Computed values

r²SCAN+rVV10 run on YPd5Al2 [Fmmm], point defect Sn_Al, 1/8 substitution finished: density of states within about 0.4 eV of the Fermi level = 0.247 states/eV per atom
r2SCAN run on V2WFe [Fm-3m], point defect Ti_V, 1/16 substitution finished: density of states within about 0.4 eV of the Fermi level = 0.543 states/eV per atom
HSE06 run on Ir2BiO6 [P-31m], neutral point defect Bi_i, 27-atom supercell (remark: not the ground state) finished: density of states within about 0.4 eV of the Fermi level = 0.173 states/eV per atom, spin polarisation near the Fermi level = 7.57 %, net spin moment of the cell = 4.002 μB, largest spin moment on one atom = 0.668 μB
HSE06 run on Y8GaSb3Te4 [R-3m], point defect Sn_Sb, 1/6 substitution finished: density of states within about 0.4 eV of the Fermi level = 0.231 states/eV per atom
r²SCAN+SOC run on Au4CuSn3 [P-6m2], neutral point defect Cu_Sn (site 2 of 2), 32-atom supercell finished: density of states within about 0.4 eV of the Fermi level = 0.395 states/eV per atom
HSE06 run on Ir4Ni [C2/m], point defect Mn_Ir, 1/24 substitution finished: density of states within about 0.4 eV of the Fermi level = 0.582 states/eV per atom, spin polarisation near the Fermi level = -7.13 %, net spin moment of the cell = 12.59 μB, largest spin moment on one atom = 3.907 μB
r²SCAN+SOC run on Mg4Ag3In [P4/mmm], neutral point defect V_Ag (site 2 of 3), 64-atom supercell finished: density of states within about 0.4 eV of the Fermi level = 0.263 states/eV per atom
WC run on PtNi2Cu3Al6 [I4mm] finished: density of states within about 0.4 eV of the Fermi level = 0.270 states/eV per atom
HSE12s run on NiAu3 [C2/m], point defect Zn_Ni, 1/8 substitution finished: density of states within about 0.4 eV of the Fermi level = 0.312 states/eV per atom
HSE06 run on La2Ir3PtSn4 [P-4m2], neutral point defect Pt_i, 30-atom supercell finished: density of states within about 0.4 eV of the Fermi level = 0.479 states/eV per atom
optPBE-vdW run on lanthanum vanadite (LaVO3) [R-3c], point defect Zr_La, 1/6 substitution (remark: not the ground state) finished: density of states within about 0.4 eV of the Fermi level = 0.439 states/eV per atom, spin polarisation near the Fermi level = 89.39 %, net spin moment of the cell = 13 μB, largest spin moment on one atom = 2.039 μB
HSE06 run on Hf2Ta3Nb2C7 [I4mm], point defect B_C (site 6 of 7), 14.3% B doping finished: density of states within about 0.4 eV of the Fermi level = 0.246 states/eV per atom
HSE06 run on Ca2RhPd3Ge4 [P-4m2], neutral point defect V_Rh, 40-atom supercell finished: density of states within about 0.4 eV of the Fermi level = 0.357 states/eV per atom
PBEsol run on NiSeS, sheet finished: density of states within about 0.4 eV of the Fermi level = 0.476 states/eV per atom
r2SCAN run on Ru8Ge [C2/m] finished: density of states within about 0.4 eV of the Fermi level = 0.878 states/eV per atom
SOGGA run on RhPt2Pd8 [C2/m] finished: density of states within about 0.4 eV of the Fermi level = 1.705 states/eV per atom
LDA run on Ra2CaPtO6 [Fm-3m] finished: density of states within about 0.4 eV of the Fermi level = 0.643 states/eV per atom
TM run on molybdenum mononitride (MoN) [P6_3/mmc], point defect La_Mo (site 1 of 2), 1/16 substitution finished: density of states within about 0.4 eV of the Fermi level = 0.399 states/eV per atom
r2SCAN run on Y4Zn3Al [R-3m] finished: density of states within about 0.4 eV of the Fermi level = 0.689 states/eV per atom
PBEsol run on TiCu3 [Fm-3m] finished: density of states within about 0.4 eV of the Fermi level = 0.675 states/eV per atom
OFR2 run on La2Ru5Si4 [Fmmm], point defect Au_Ru (site 2 of 3), 20% Au doping finished: density of states within about 0.4 eV of the Fermi level = 0.494 states/eV per atom
LDA run on ScZnIn2 [P4/mmm] finished: density of states within about 0.4 eV of the Fermi level = 0.401 states/eV per atom
N12-SX run on La2Pt4CuSi3 [C222] finished: density of states within about 0.4 eV of the Fermi level = 0.357 states/eV per atom
HSE06 run on Hf6IrSb2 [P31m], neutral point defect V_Hf (13-fold site), 27-atom supercell finished: density of states within about 0.4 eV of the Fermi level = 0.563 states/eV per atom
LDA run on Mg9In2Sn [P4/mmm], neutral N interstitial, 24-atom cell finished: density of states within about 0.4 eV of the Fermi level = 0.380 states/eV per atom
PBEsol run on In8N7As [Pm], neutral In vacancy (site 5 of 8), 32-atom cell (remark: doubtful: the cell, or its vacuum, may be too small for this result) finished: density of states within about 0.4 eV of the Fermi level = 0.217 states/eV per atom
TM run on BaPtPd2 [C2/m] finished: density of states within about 0.4 eV of the Fermi level = 0.625 states/eV per atom
LDA run on Hf6CoPt [Pm-3] finished: density of states within about 0.4 eV of the Fermi level = 1.209 states/eV per atom
HSE06 run on Pd9Al2Bi [P4/mmm], Cd substituting for Bi, 1 in 4 finished: density of states within about 0.4 eV of the Fermi level = 0.319 states/eV per atom
r²SCAN+SOC run on Ca6RhPt [Amm2], neutral point defect Ca_i, 24-atom supercell finished: density of states within about 0.4 eV of the Fermi level = 0.601 states/eV per atom
r2SCAN run on FePt2Ga [I4/mmm] finished: density of states within about 0.4 eV of the Fermi level = 0.447 states/eV per atom, spin polarisation near the Fermi level = -53.61 %, largest spin moment on one atom = 3.180 μB
HSE06 run on SrAgO2 [P4/mmm] finished: density of states within about 0.4 eV of the Fermi level = 0.127 states/eV per atom